HSE06 on r²SCAN geometries predicts that an O atom (bonded to 1 In and 2 Ga at 1.82 to 2.27 Å) in amorphous phase of In-Ga-Zn-O with 3:1:2 cation stoichiometry (sample 4, generated by quenching, no defect introduced) (remark: such values missed their lab check; a learned potential made the glass) has a quadrupole coupling C_Q of ¹⁷O of 4.93 MHz.
r2SCAN gives an O atom (bonded to 4 In; 3.74 Å from the defect) at an O vacancy holding two H (charge +2; as one H on metal and a hydroxyl; the missing O was bonded to 3 In; nearest metals In at 1.8 Å, In at 2.3 Å, In at 2.3 Å, In at 3.2 Å and In at 3.6 Å) in amorphous phase of In-Ga-Zn-O with 10:1:1 cation stoichiometry (remark: such values missed their lab check; a learned potential made the glass) a quadrupole coupling C_Q of ¹⁷O of 2.79 MHz and a field-gradient asymmetry η of 0.70.
HSE06 on r²SCAN geometries predicts that an O atom (bonded to 1 In, 1 Ga and 1 Zn; 3.36 Å from the defect) at interstitial H (charge -1; as H on metal; nearest metals In at 1.7 Å, Zn at 2.7 Å, In at 2.7 Å, Zn at 3.9 Å and Ga at 3.9 Å) in low-density a-InGaZnO$_{4}$ (ρ = 5.53 g/cm³) (remark: such values missed their lab check; a learned potential made the glass; usually not the lowest form at this charge; includes a lasting rearrangement of the glass; the sign means little, as η is near 1) has a quadrupole coupling C_Q of ¹⁷O of 5.40 MHz.
HSE06 on r²SCAN geometries gives an O atom (bonded to 2 In and 1 Ga at 1.79 to 2.21 Å) in amorphous phase of In-Ga-Zn-O with 1:2:1 cation stoichiometry (sample 3, generated by quenching, no defect introduced) (remark: such values missed their lab check; a learned potential made the glass) a quadrupole coupling C_Q of ¹⁷O of 4.13 MHz.
HSE06 on r²SCAN geometries gives an O atom (bonded to 2 Ga and 1 Zn; 2.91 Å from the defect) at interstitial H (charge -1; as a hydroxyl; nearest metals Zn at 2.5 Å, Zn at 2.5 Å, In at 2.6 Å, In at 2.9 Å and In at 3.0 Å) in amorphous phase of In-Ga-Zn-O with 4:2:3 cation stoichiometry (remark: such values missed their lab check; a learned potential made the glass; it may ionize in a larger cell; metals trap two of the electrons, and in HSE06 such forms are almost never as stable as charge +1) a quadrupole coupling C_Q of ¹⁷O of 5.81 MHz.
LAK on r²SCAN geometries gives an O atom (bonded to 3 In and 1 Ga; 3.04 Å from the defect) at interstitial H (charge -1; as H on metal; nearest metals In at 1.8 Å, In at 2.2 Å, In at 2.5 Å, In at 3.0 Å and In at 3.2 Å) in amorphous In-Ga mixed oxide with a molar In-to-Ga ratio of 2:1 (remark: such values missed their lab check; a learned potential made the glass; usually not the lowest form at this charge; includes a lasting rearrangement of the glass) a quadrupole coupling C_Q of ¹⁷O of 2.85 MHz.
HSE06 on r²SCAN geometries predicts that an O atom (bonded to 1 In, 1 Ga and 1 Zn; 2.79 Å from the defect) at an O vacancy holding one H (charge +1; as H on metal; the missing O was bonded to 1 Ga and 2 Zn; nearest metals Zn at 1.9 Å, Ga at 1.9 Å, Zn at 2.3 Å, Zn at 3.5 Å and In at 3.6 Å) in amorphous phase of In-Ga-Zn-O with 1:1:4 cation stoichiometry (remark: such values missed their lab check; a learned potential made the glass) has a quadrupole coupling C_Q of ¹⁷O of 5.38 MHz.
LAK on r²SCAN geometries predicts that an O atom (bonded to 3 Ga; 2.64 Å from the defect) at an O vacancy (charge +2; the missing O was bonded to 1 In and 2 Ga; nearest metals Ga at 1.8 Å, In at 2.3 Å, Ga at 2.7 Å, Ga at 2.8 Å and In at 3.2 Å) in amorphous In-Ga mixed oxide with a molar In-to-Ga ratio of 1:1 (remark: such values missed their lab check; a learned potential made the glass; includes a lasting rearrangement of the glass) has a quadrupole coupling C_Q of ¹⁷O of 5.24 MHz.
HSE06 on r²SCAN geometries gives an O atom (bonded to 4 Ga; 1.89 Å from the defect) at interstitial H (charge +1; as a hydroxyl; nearest metals Ga at 2.3 Å, Ga at 2.4 Å, Ga at 2.5 Å, Ga at 2.7 Å and Ga at 3.1 Å) in amorphous Ga2O3 (remark: such values missed their lab check; a learned potential made the glass) a quadrupole coupling C_Q of ¹⁷O of 2.86 MHz.
r2SCAN gives an O atom (bonded to 2 Ga and 1 Zn; 3.59 Å from the defect) at interstitial H (charge -1; as a hydroxyl; nearest metals Zn at 2.4 Å, Zn at 2.5 Å, Ga at 2.5 Å, Zn at 2.8 Å and In at 3.1 Å) in amorphous phase of In-Ga-Zn-O with 1:3:2 cation stoichiometry (remark: such values missed their lab check; a learned potential made the glass; metals trap two of the electrons, and in HSE06 such forms are almost never as stable as charge +1; includes a lasting rearrangement of the glass) a quadrupole coupling C_Q of ¹⁷O of 4.74 MHz and a field-gradient asymmetry η of 0.75.
r2SCAN predicts that an O atom (bonded to 1 In, 2 Ga and 1 Zn at 1.94 to 2.28 Å) in amorphous phase of In-Ga-Zn-O with 1:4:1 cation stoichiometry (sample 2, generated by quenching, no defect introduced) (remark: such values missed their lab check; a learned potential made the glass) has a quadrupole coupling C_Q of ¹⁷O of 2.17 MHz and a field-gradient asymmetry η of 0.08.
r2SCAN predicts that an O atom (bonded to 1 In, 2 Ga and 1 Zn; 3.42 Å from the defect) at interstitial H (charge +1; as a hydroxyl; nearest metals Ga at 2.2 Å, Ga at 2.5 Å, Ga at 2.7 Å, In at 2.8 Å and Ga at 3.3 Å) in amorphous phase of In-Ga-Zn-O with 2:2:1 cation stoichiometry (remark: such values missed their lab check; a learned potential made the glass) has a quadrupole coupling C_Q of ¹⁷O of 4.82 MHz and a field-gradient asymmetry η of 0.64.